compound, case, theory, remark, result
5-atom Al cluster on TiN(111) capped by 1 ML NH occupying the N sites of the following layer, "best structure from the search, no reaction with the substrate", DFT (PBEsol), the same calculation in r2SCAN+rVV10 missed its lab check; an idealized termination, "cluster binding energy per atom vs. separated adatoms on the surface (positive = bound) -0.33 eV; energy to remove one atom from the cluster as an isolated adatom -0.61 eV; per-atom energy with the bulk metal as zero 0.37 eV; per-atom atomisation energy of the adsorbed cluster into gas-phase atoms, leaving the clean slab 3.44 eV; energy to split into supported clusters of 3 and 2 atoms -0.70 eV"
Rh_5/CH3–Si(111) (one CH3 on each top-layer Si atom), "best structure from the search, no reaction with the substrate", DFT (PBEsol), the same calculation in r2SCAN+rVV10 missed its lab check; may include a change of the surface itself; an atom lies within the surface; includes the cost of raising sunken adatoms to the surface, cluster binding energy per atom vs. separated adatoms on the surface (positive = bound) -1.95 eV
2-atom In cluster on α-cristobalite SiO2(101) with 4.9 F per 100 Å², "best structure from the search, no reaction with the substrate", r2SCAN+rVV10, this method missed its lab check, "cluster binding energy per atom vs. separated adatoms on the surface (positive = bound) 0.60 eV; energy to remove one atom from the cluster as an isolated adatom 1.19 eV; per-atom atomisation energy of the adsorbed cluster into gas-phase atoms, leaving the clean slab 0.89 eV"